Relaxed structures from a DFT study of the aqueous equilibrium [ZnBr(H2O)5]⁺ + Br⁻ ⇌ [ZnBr2(H2O)2] + 3 H2O

They can include metastable forms and fragments. Learned potentials proposed many of the starting structures.

A dissolved species (2 Br, 4 H, 2 O and 1 Zn atoms, singlet), relaxed in B3LYP-D4 in a continuum of water:
9
pbc="F F F"
Zn -0.733 -0.281 -0.469
Br -0.383 -1.848 -2.229
Br -2.842 0.616 0.18
O 0.158 -1.074 1.239
O 0.541 1.332 -0.808
H 1.087 -1.342 1.131
H 0.558 1.993 -0.095
H 0.144 -0.493 2.019
H 1.471 1.097 -0.968

A dissolved species (2 Br, 6 H, 3 O and 1 Zn atoms, singlet), relaxed in B3LYP-D4 in a continuum of water:
12
pbc="F F F"
Zn 0.198 0.09 0.388
Br -0.629 -0.685 2.531
Br 2.16 1.442 -0.071
O -1.198 1.846 0.308
O 1.254 -1.838 -0.063
O -0.945 -0.502 -1.262
H -0.708 2.68 0.215
H -1.344 0.23 -1.761
H 2.209 -1.699 -0.179
H -0.469 -1.045 -1.911
H -1.707 1.946 1.129
H 1.18 -2.464 0.676

A dissolved species (2 Br, 8 H, 4 O and 1 Zn atoms, singlet), relaxed in B3LYP-D4 in a continuum of water:
15
pbc="F F F"
Zn 0.128 -0.09 -0.065
Br -0.436 0.829 -2.366
Br 0.663 -0.991 2.251
O 2.26 0.256 -0.438
O 0.338 -2.103 -0.906
O -2.016 -0.476 0.303
O -0.052 1.946 0.77
H -0.369 1.949 1.688
H 2.412 1.007 -1.036
H -2.595 0.154 -0.157
H -0.246 -2.246 -1.67
H -0.688 2.489 0.275
H -2.246 -0.4 1.244
H 0.1 -2.794 -0.266
H 2.749 0.47 0.374

A dissolved species (2 Br, 6 H, 3 O and 1 Zn atoms, singlet), relaxed in B3LYP-D4 in a continuum of water:
12
pbc="F F F"
Zn -0.301 -0.441 0.257
Br -2.234 -1.45 -0.802
Br 0.513 -0.793 2.513
O 0.706 0.99 -0.909
O -1.46 1.425 0.827
O 1.143 -1.853 -0.656
H 1.128 -1.848 -1.627
H -1.43 1.578 1.786
H 0.613 1.896 -0.57
H 1.66 0.842 -1.023
H -2.403 1.321 0.62
H 2.065 -1.666 -0.416

A dissolved species with 12 outer waters (2 Br, 30 H, 15 O and 1 Zn atoms, singlet), relaxed in B3LYP-D4 in a continuum of water:
48
pbc="F F F"
Zn 1.275 1.912 0.015
Br 0.466 2 2.346
Br 2.957 3.449 -0.91
O -0.374 3.364 -0.657
O 2.624 0.275 0.383
O 0.416 0.626 -1.338
H -0.113 4.289 -0.526
H -0.298 0.995 -1.911
H 3.44 0.244 -0.158
H 0.081 -0.222 -0.92
H -1.194 3.222 -0.105
H 2.795 -0.207 1.228
O -0.299 -1.674 -0.245
H 0.391 -2.251 -0.658
H -0.089 -1.615 0.722
O 1.69 -2.994 -1.588
H 2.047 -2.195 -2.052
H 2.407 -3.293 -1.009
O -1.437 2.013 -2.778
H -1.288 2.247 -3.706
H -1.094 2.761 -2.239
O -1.995 -2.197 3.794
H -2.683 -1.779 3.214
H -2.146 -3.151 3.719
O -3.692 -0.873 2.126
H -4.646 -1.002 2.23
H -3.492 -1.145 1.197
O 2.424 -0.656 -2.846
H 3.264 -0.3 -2.49
H 1.733 -0.13 -2.387
O 2.915 -1.234 2.65
H 1.954 -1.454 2.677
H 3.36 -2.068 2.434
O -2.565 2.701 0.751
H -2.961 2.047 0.119
H -2.124 2.171 1.435
O -3.551 1.063 -1.198
H -3.352 0.119 -1.001
H -2.894 1.331 -1.875
O 4.612 0.578 -1.531
H 4.467 1.545 -1.518
H 5.572 0.452 -1.48
O -2.978 -1.545 -0.448
H -3.377 -2.316 -0.878
H -1.999 -1.705 -0.437
O 0.187 -1.341 2.411
H -0.565 -1.692 2.955
H 0.13 -0.366 2.48

A dissolved species with 12 outer waters (2 Br, 28 H, 14 O and 1 Zn atoms, singlet), relaxed in B3LYP-D4 in a continuum of water:
45
pbc="F F F"
Zn -1.853 -0.733 -0.843
Br -2.19 -2.234 -2.71
Br -3.717 0.621 -0.105
O -1.148 -1.852 0.694
O -0.259 0.438 -1.337
H -0.493 -2.498 0.33
H -0.151 1.289 -0.807
H -0.666 -1.313 1.391
H 0.594 -0.073 -1.267
O 2.581 2.791 0.819
H 1.653 2.844 0.479
H 3.142 3.013 0.061
O 2.537 0.077 1.386
H 2.613 1.04 1.183
H 2.404 -0.353 0.513
O -0.987 1.115 -3.928
H -1.374 0.285 -4.251
H -0.614 0.877 -3.048
O -0.022 2.67 0.031
H -0.504 3.379 -0.468
H -0.554 2.488 0.848
O 0.104 -0.357 2.479
H 1.02 -0.181 2.131
H 0.21 -0.747 3.379
O 0.555 -3.421 -0.718
H 0.98 -4.275 -0.45
H 0.017 -3.616 -1.504
O -2.963 2.695 -2.803
H -2.303 2.127 -3.27
H -3.293 2.132 -2.078
O -1.441 4.495 -1.412
H -0.909 5.003 -2.044
H -1.996 3.89 -1.967
O 1.916 -1.099 -1.064
H 1.519 -2.004 -0.981
H 2.553 -1.146 -1.792
O -1.448 1.872 2.213
H -0.901 1.063 2.378
H -2.231 1.541 1.738
O 0.291 -1.456 5.004
H 0.452 -0.78 5.681
H 1.031 -2.077 5.102
O 1.733 -5.763 0.014
H 2.694 -5.675 0.125
H 1.419 -6.093 0.871

A dissolved species with 12 outer waters (2 Br, 32 H, 16 O and 1 Zn atoms, singlet), relaxed in B3LYP-D4 in a continuum of water:
51
pbc="F F F"
Zn -0.728 0.002 0.403
Br -1.855 -1.796 2.044
Br 0.697 1.692 -1.126
O -2.235 1.402 0.779
O 0.824 -1.535 0.096
O -1.772 -0.656 -1.305
H -1.962 2.351 0.656
H -1.176 -1.224 -1.849
H 1.745 -1.168 0.099
H -2.538 -1.25 -1.095
H -2.611 1.343 1.693
H 0.79 -2.188 0.812
O 0.492 0.733 2.075
H 1.265 1.207 1.726
H 0.853 -0.025 2.612
O 1.569 -0.418 -3.679
H 1.291 0.266 -3.037
H 2.478 -0.677 -3.378
O -2.116 -4.078 -2.47
H -1.302 -3.527 -2.518
H -1.815 -4.95 -2.172
O -0.755 4.795 2.894
H -0.688 3.931 3.37
H 0.121 5.2 2.978
O 3.994 -1.18 -2.658
H 4.748 -0.668 -2.988
H 3.847 -0.857 -1.739
O -3.117 1.082 3.358
H -2.895 0.132 3.328
H -2.319 1.505 3.753
O 0.074 -2.38 -2.445
H 0.59 -1.766 -3.02
H 0.465 -2.26 -1.552
O -1.387 3.938 0.371
H -0.566 3.686 -0.087
H -1.1 4.29 1.252
O -3.656 -2.559 -0.764
H -3.344 -2.703 0.148
H -3.154 -3.21 -1.314
O -0.718 2.288 4.012
H -0.227 1.739 3.353
H -0.272 2.144 4.86
O 1.625 0.631 -6.244
H 1.624 0.281 -5.321
H 2.206 1.405 -6.211
O 3.204 -0.261 -0.156
H 3.789 -0.096 0.601
H 2.767 0.594 -0.345
O 1.122 -1.388 3.585
H 1.832 -1.961 3.255
H 0.295 -1.857 3.358
